DFT results

| formula | symmetry | case | functional | remark | result |
|---|---|---|---|---|---|
| ferroelectric orthorhombic ZrO2 | - | Ti_Zr, 1 in 16 | HSE06 | - | lattice parameter a 5.281 Å; lattice parameter b 5.040 Å; lattice constant c 5.072 Å; ⟨d⟩ from the doped site to its 7 NNs 2.114 Å; per-atom volume change ΔV/V0 -0.339 % |
| PtPd2Cu | Cmcm, no. 63 | (010) facet, 7.7 Å film | HSE06 | doubtful | near-Fermi-level density of states (DOS, window half-width ≈ 0.2 eV) 0.838 states/eV per atom |
| InGa2N2As | P3m1, no. 156 | v_As^{×}, 24-atom cell, from the pure elements | SCAN | doubtful: it includes the strain energy of another functional's geometry | E_form 1.57 eV |
| IrCo4 | I4/m, no. 87 | (101) facet, 8.9 Å film | SCAN+rVV10 | doubtful: it includes the strain energy of another functional's geometry | surface energy σ 2.76 J m⁻² |
| CoPt2Ni3 | Cm | (010) surface, 7.9 Å film | r2SCAN+rVV10 | doubtful: it includes the strain energy of another functional's geometry | surface energy σ 2.57 J m⁻² |
| Cs3Y3Zn3BiSe8 | P1, no. 1 | close pair | r2SCAN+D3(BJ)-ATM | doubtful | energy of the pair relative to the two isolated defects -1.401 eV |
| YbGa2Al2 | I4/mmm, no. 139 | (100) facet, 6.2 Å film | HSE06 | - | electron work function 4.30 eV |
| Pb2HgS2I2 | C2/m, no. 12 | (010) facet, 8.9 Å film | HSE06 | - | IP 6.22 eV |
| ordered W0.5Mo4.5Ge2Si | P1, no. 1 | v_Mo^{×} (site 2 of 8), 32-atom cell | PBEsol | - | near-Fermi-level density of states (DOS, window half-width ≈ 0.4 eV) 0.613 states/eV per atom |
| Ge5Si2C | Cmm2 | As substituting for C, 1 in 4 | r2SCAN | - | near-Fermi-level density of states (DOS, window half-width ≈ 0.4 eV) 0.155 states/eV per atom |
| Mg4NiO5 | C2/m | - | rigid-ion Morse (force field) | - | incompressibility 173 GPa |
| Ti4AgIn3 | I4/mmm, no. 139 | In_Ti^{×}, 32-atom cell, from the pure elements | r2SCAN+SOC | doubtful: it includes the strain energy of another functional's geometry | E_form 0.51 eV |